Computed values

Compound	Symmetry	Case	Functional	Remark	Result
CuAu-I ordered InGaAs$_{2}$	#115	ruthenium replacing gallium (Ru$_{\mathrm{Ga}}$), an ordered alloy, in its lowest form at each charge	HSE06	a charge isn't stable at this strain; not checked against measurements	ε(+1/0) − E$_{VBM}$ at ΔV/V = +1.5% (hydrostatic) 0.525 eV; Fermi level above E$_{V}$ at which the stable charge state changes between +1 and 0, with +2% biaxial strain in the (001) plane 0.488 eV
IGZO (InGaZnO$_{4}$)	#10	tungsten replacing gallium (W$_{\mathrm{Ga}}$), with its cations ordered, in its lowest form at each charge	HSE06	the supercell may bias an open shell's anisotropy; a charge isn't stable at this strain; not checked against measurements	ε(+2/+1) − E$_{VBM}$ at ΔV/V = +1.5% (hydrostatic) 3.029 eV; Fermi level above E$_{V}$ at which the stable charge state changes between +2 and +1, with +2% biaxial strain in the (001) plane 2.940 eV
anatase titanium dioxide	#141	copper replacing titanium (Cu$_{\mathrm{Ti}}$), in its lowest form at each charge	HSE06	an unsure charge correction; the supercell may bias an open shell's anisotropy; not checked against measurements	ε(-1/-2) − E$_{VBM}$ at ΔV/V = +1.5% (hydrostatic) 1.585 eV; Fermi level above E$_{V}$ at which the stable charge state changes between -1 and -2, with +2% biaxial strain in the (001) plane 1.588 eV; (-1/-2) charge transition level above the VBM at +1% strain under uniaxial stress along [100] 1.651 eV
silicon-I	-	fluorine–fluorine defect pair (F$_{\mathrm{i}}$–F$_{\mathrm{i}}$), in its lowest form at each charge	HSE06	the pair may not be bound	ε(+2/0) − E$_{VBM}$ at ΔV/V = +1.5% (hydrostatic) 0.066 eV
sinoite (disilicon dinitride oxide)	-	hydrogen–boron defect pair (H$_{\mathrm{i}}$–B$_{\mathrm{Si}}$), in its lowest form at each charge	HSE06	the supercell may bias an open shell's anisotropy; a charge isn't stable at this strain; not checked against measurements	ε(+1/0) − E$_{VBM}$ at ΔV/V = +1.5% (hydrostatic) -0.003 eV; Fermi level above E$_{V}$ at which the stable charge state changes between +1 and 0, with +2% biaxial strain in the (001) plane -0.391 eV; (+1/0) charge transition level above the VBM at +1% strain under uniaxial stress along [100] -0.053 eV
monoclinic hafnium oxide	-	mercury replacing hafnium (Hg$_{\mathrm{Hf}}$), in its lowest form at each charge	HSE06	the supercell may bias an open shell's anisotropy; a charge isn't stable at this strain; not checked against measurements	ε(0/-1) − E$_{VBM}$ at ΔV/V = +1.5% (hydrostatic) 1.401 eV; Fermi level above E$_{V}$ at which the stable charge state changes between 0 and -1, with +2% biaxial strain in the (001) plane 1.462 eV